hexagonal GaN, (Cd_{Ga} + Mn_{Ga}) complex, charge -1, spin 2, about Cs symmetry, nucleus: Ga with 4 N at 1.95 Å, 3.18 Å from the atom with the most spin, mean of 2 alike; HSE06 (remark: the isotropic part lacks core polarization); principal ⁶⁹Ga hyperfine value (smallest in size) 9.06 MHz; principal ⁶⁹Ga hyperfine value (middle in size) 9.38 MHz; principal ⁶⁹Ga hyperfine value (largest in size) 11.3 MHz
beta-Ga2O3 (space group C2/m), Cd on Ga's site, charge +1, spin 1, on the Ga site with 6 O at a mean 2.00 Å, about Cs symmetry, nucleus: Ga with 4 O at 1.82 to 1.89 Å, 3.33 Å from the atom with the most spin; HSE06 (remark: the isotropic part lacks core polarization); principal ⁶⁹Ga hyperfine value (smallest in size) -15.3 MHz; principal ⁶⁹Ga hyperfine value (middle in size) -16.3 MHz; principal ⁶⁹Ga hyperfine value (largest in size) -16.4 MHz